First-principles data

With r²SCAN, we obtain for YFeCoSi2 (P4/nmm) (remark: the magnetic order is undecided) a magnetic moment of 0.00 μB/atom.
With HSE06, we obtain for Be5BCN3 (P-6m2) a computed minimum direct band gap of 4.13 eV and a ρ_calc of 2.70 g/cm^3.
With r²SCAN, we obtain for Sr4Co2Fe2O11 (Immm) a maximum local magnetic moment of 3.31 Bohr magnetons, a J_s of 0.00 T, a magnitude of the spin polarisation P at the Fermi energy of 0.0 % and an energy of the lowest non-ferromagnetic order relative to the ferromagnetic state of -137 meV per magnetic atom.
Calculations on Pd5GeP (P4/mmm) with r²SCAN yield a formation energy of -0.46 eV atom⁻¹.
Calculations on La13Rh4Sb9Te4 (R3) with PBEsol yield a formation energy of -1.23 eV atom⁻¹.
With r²SCAN, we obtain for NiOsSb4 (P2/m) (remark: the magnetic order is undecided) a maximum local magnetic moment of 0.38 Bohr magnetons, a J_s of 0.00 T, a magnitude of the spin polarisation P at the Fermi energy of 0.0 % and an energy of the lowest non-ferromagnetic order relative to the ferromagnetic state of -1 meV per magnetic atom.
With HSE06, we obtain for Ba2BeH6 (P3m1) a computed VBM–CBM gap of 3.32 eV.
With r2SCAN+U, we obtain for K2Fe6O9 (P-1) a volume of 13.5 Å^3/atom.
With PBE, we obtain for TbPdZn (P-62m) a bulk modulus B of 88 GPa.
Calculations on Cs4BaCl6 (R-3c) with r2SCAN+rVV10 yield a ρ_calc of 3.45 g/cm^3, a decomposition energy ΔE_d (compound minus competing phases) of 48 meV/atom and a crystal binding energy relative to isolated atoms of 3.68 eV atom⁻¹.
With r2SCAN+U, we obtain for LiMgVF7 (C2) a computed VBM–CBM gap of 1.11 eV.
Calculations on SrZnB2O5 (C2) with HSE06 yield a computed VBM–CBM gap of 5.54 eV.
Calculations on UNi (P63/mmc) with r²SCAN yield a ρ_calc of 14.02 g/cm^3, a decomposition energy ΔE_d (compound minus competing phases) of 270 meV/atom, a crystal binding energy relative to isolated atoms of 5.08 eV atom⁻¹ and a DOS at E_F of 1.44 per eV per atom.
Calculations on Bi2O2Se (I4/mmm) with DD-r2SCANH with spin-orbit coupling yield a DD-r²SCANH E_g(min. direct) − E_g(fundamental) of 0.84 eV.
With HSE06, we obtain for TiNF (I41md) a computed minimum direct band gap of 3.31 eV.
With r²SCAN, we obtain for La4Co4O11 (Pm) a formation energy of -2.51 eV atom⁻¹.